First-principles data

| Compound | Symmetry | Case | Method | Remark | Result |
|---|---|---|---|---|---|
| H2O2 adsorbed on bare GaAs(110) | - | coverage 0.74 per nm², intact | r2SCAN+rVV10 | at best metastable, as a reacted form is lower in r2SCAN+rVV10 | shortest adsorbate–surface O–Ga distance 2.13 Å; largest change in d(O–H) from the free to the adsorbed molecule 0.024 Å; maximum adsorption-induced O–O bond length change -0.004 Å |
| CH2CHCH2-precovered Rh(211) (2.8 CH2CHCH2 per nm²) with adsorbed CHOH | - | 1.07 nm² surface supercell | rev-vdW-DF2 | - | shortest C-Rh distance (adsorbate C, surface Rh) 2.04 Å; C–H bond length in the adsorbate 1.11 Å; C–O bond length in the adsorbate 1.36 Å; O–H bond length in the adsorbate 1.00 Å |
| the gas-phase reaction AlMeCl2 + H2O → AlMeCl(OH) + HCl | - | - | PBE0-D3(BJ) | not checked against measurements | entropy change of the reaction at 298 K and 1 bar -10 J/(mol K) |
| α-cristobalite SiO2(101) with 4.9 single Si-OH groups per nm² | - | reaction O-GaEt2* + OH → O-GaEt(OH)* + Et (ligand's substitution by a radical; following O-H* + GaEt3 → O-GaEt2* + C2H6; the grafted Ga is bonded to one O and one OH of the surface), surface cell area 1.63 nm² | ωB97M-V//r2SCAN+rVV10 with a CCSD(T) cluster correction | not checked against measurements | reaction energy ΔE, separated reactants → separated products -1.60 eV; ΔE_rxn from the separated reactants to the adsorbed products, prior to desorption -1.88 eV; energy required to desorb the gaseous product 0.27 eV |
| IGZO | P2/m, #10 | N-vacancy pair (N_O–V_In), Ga and Zn ordered in rows, charge +1, spin 1/2, on the In site with 6 O at a mean 2.19 Å and the O site with 1 Ga and 3 In at a mean 2.15 Å, about C1 symmetry, nucleus: In with 6 O at 2.13 to 2.42 Å, 2.84 Å from the atom with the most spin | PBEsol on HSE06 geometries | the isotropic part lacks core polarization | indium-115 isotropic HFC constant 55.3 MHz; axial hyperfine parameter b for indium-115 (with A∥ = a + 2b) 2.52 MHz |
| threefold-coordinated Ge with a dangling bond, bonded to two Ge and one Si, near the interface of SiO2 on strain-relaxed Si0.25Ge0.75(001) | - | 0.5 Å into the Si0.25Ge0.75 from interface 2, total charge 0, reaction: Ge• + NH3 → Ge-NH2 + H | HSE06 + transition-state theory with a kT/h prefactor | one path at one site in one model; the bonds that change differ from those named; the released atom ends up bonded, not free; an end point may not be fully relaxed; not checked against measurements | log10 of the reverse-reaction rate per second with zero-point vibrational energy correction, 125 °C 8.1; log10 of the reverse-reaction rate per second with zero-point vibrational energy correction, 400 °C 10.3 |
| hydroxyl-covered monoclinic ZrO2(-111) with a bridging OH density of 4.5 × 10¹⁴ cm⁻² | - | surface Zr atom (bonded to 6 O, and to N of the adsorbate; 1.5 Å below the adsorbate-free surface's top heavy atom) beside intact adsorbed HNMe2, surface coverage 0.75 nm⁻² | HSE06 ΔSCF on r2SCAN+rVV10 geometries | its lab check passed, but had no case like this; less sure for a transition metal in a compound | binding energy offset of the zirconium 3d5/2 photoemission peak from the substrate's own peak -0.28 eV |
| Y diffusion along the Rh(111)/O-terminated α-quartz SiO2(0001) coincidence interface | - | periodic interface cell with 13:4 surface cells, 13.9° between the lattices, SiO2 strain -1.5% × -1.5% | r²SCAN | this method missed its lab check; an idealized interface; metastable, as the host can rebuild around the defect; the defect probably lies lower away from the interface | activation energy difference relative to bulk diffusion, along the easiest direction 0.09 eV; minimum Qgb plus segregation energy, relative to lattice diffusion -4.71 eV |
| single gallium atom on the (111) face of gold | - | - | r2SCAN+rVV10 | this method missed its lab check on barriers; a lower route may have been missed | exchange-mechanism migration barrier of the adatom at the surface 0.393 eV |
| single Zn atom on free-standing monolayer 1H-MoTe2 with a single Mo vacancy | - | adsorbed state, relaxed | r2SCAN+rVV10 | this method missed its lab check | vertical distance from the sheet midplane 3.51 Å |
| gas-phase dissociative ionization e⁻ + W(vtms)(CO)4 → W(vtms)(CO)3⁺ + CO + 2 e⁻ | - | vtms: vinyltrimethylsilane | PBE0-D3(BJ)//ωB97X-D3(BJ) | not checked against measurements | thermodynamic threshold (T = 0 K) 8.74 eV |
| amorphous indium gallium zinc oxide with an atomic ratio of In:Ga:Zn = 1:2:1 | - | O atom (neighbours Zn at 1.97 Å (which has 5 O), In at 2.06 Å (5 O), In at 2.12 Å (6 O)), undefected host, quenched structure no. 7, broadening width 1 eV, energies corrected to reproduce the experimental peak in ZnO | r2SCAN with a full core hole | not checked against measurements; a learned potential made the glass | O K-edge absorption intensity at the top of peak 1 of 4 (as a cross section) 0.83 Mb; oxygen K-edge photoabsorption cross section at peak 2 of 4 0.77 Mb; O K-edge absorption cross section at the 3rd of 4 peaks 0.61 Mb; O K-edge absorption cross section at the 4th of 4 peaks 0.45 Mb |
| adsorbate-free Ir(111) | - | C atom (in C2H6Al; bonded to 3 H and Al) of the adsorbed product of the step AlHMe2 → AlMe2* + H*, surface coverage 0.98 nm⁻² | PBEsol ΔSCF on r2SCAN+rVV10 geometries | its lab check passed, but had no case like this; the product may have lower forms | C 1s core-level binding energy relative to EF (calibrated against one experimental peak) 283.34 eV |
| H out-diffusion at the Co/Si-terminated CoSi(100) surface | - | 10.3 hydrogen adatoms per square nanometer (8 per cell), all left on the surface but the most weakly bound, which reaches its best buried site no deeper than 2.15 Å from its best site 2.15 to 4.3 Å down | RPBE on rescaled rev-vdW-DF2 geometries | not checked against measurements; metastable, as a structure with two adatoms bonded lies lower; a lower minimum on the inner side makes the barrier from there higher; not the effective barrier, as the route passes a lower minimum that would trap the atom | saddle-point energy relative to the initial site, ZPE not included 0.38 eV |
| 4H-SiC(0001):H (1 H per top Si) | - | etch step (*C)3Si• + ClF3(g) → (*C)3SiF + ClF2(g) (the dangling bond taking F from ClF3), 0.98 nm² supercell | HSE06-D3(BJ)//r2SCAN+rVV10 with a CCSD(T) cluster correction | not checked against measurements; a structure isn't fully relaxed; on the hexagonally stacked one of this polytype's two terraces | overall reaction energy (isolated reactants to isolated products) -4.76 eV |
| sinoite (disilicon dinitride oxide) | - | Cr-for-Si substitution, charge -2, spin 2, about C1 symmetry, nucleus: Si with 1 O at 1.58 Å and 3 N at 1.74 to 1.75 Å, 2.98 Å from the atom with the most spin | HSE | the isotropic part lacks core polarization | weakest principal silicon-29 hyperfine coupling -3.36 MHz; middle principal silicon-29 HFC value by magnitude -3.92 MHz; ²⁹Si A-tensor eigenvalue of greatest magnitude -5.23 MHz |